{"formula": "LiTi2Cl6", "sg": "C2", "xc": "r²SCAN+U+rVV10", "current spin polarization P (maximized over direction) [%]": 0.0, "max. AM spin splitting [eV]": 0.00, "average altermagnetic (AM) splitting of opposite-spin bands [eV]": 0.000, "E(lowest non-altermagnetic order) − E(lowest altermagnetic order) [meV per magnetic atom]": -0.9}
{"formula": "MnNb4N5", "sg": "Cmcm, orthorhombic", "xc": "r²SCAN", "cell volume per atom [Å^3/atom]": 10.6}
{"formula": "Cs2NaLaSb2", "sg": "Ibam, orthorhombic", "xc": "r²SCAN", "cell volume per atom [Å^3/atom]": 45.2}
{"formula": "LiLu2O3(OH)", "sg": "R3m, rhombohedral", "xc": "PBE0", "calculated band-gap energy [eV]": 5.82}
{"formula": "LiPd2F5", "sg": "C222_1, orthorhombic", "xc": "r²SCAN", "largest atom-resolved magnetic moment [μ_B]": 1.38, "μ0M [T]": 0.00, "FM stabilisation energy against the most favourable competing order [meV per magnetic atom]": -78.6}
{"formula": "CaCuP", "sg": "P6_3/mmc, hexagonal", "xc": "r²SCAN", "magnetic moment per atom [μ_B/atom]": 0.00}
{"formula": "GdPd2Al", "sg": "Pnma, orthorhombic", "xc": "r²SCAN", "remark": "the magnetic order is undecided", "magnetic moment per atom [μ_B/atom]": 1.84}
{"formula": "BaHfP2", "sg": "R-3m, rhombohedral", "xc": "HSE", "calculated band-gap energy [eV]": 0.00}
{"formula": "KMgO6(O2)", "sg": "I-4c2", "xc": "r²SCAN", "largest atom-resolved magnetic moment [μ_B]": 0.29, "μ0M [T]": 0.08, "FM stabilisation energy against the most favourable competing order [meV per magnetic atom]": -6}
{"formula": "HgCr2F6", "sg": "Fd-3m, cubic", "xc": "r²SCAN+U", "largest atom-resolved magnetic moment [μ_B]": 2.41, "μ0M [T]": 0.00, "FM stabilisation energy against the most favourable competing order [meV per magnetic atom]": -9}
{"formula": "Ho3InNF", "sg": "P4/mmm, tetragonal", "xc": "r²SCAN", "crystal density [g/cm^3]": 9.09, "N(EF) [per eV per atom]": 0.31}
{"formula": "KCoPdF6", "sg": "P2/m", "xc": "r²SCAN+U", "magnetic moment per atom [μ_B/atom]": 0.00}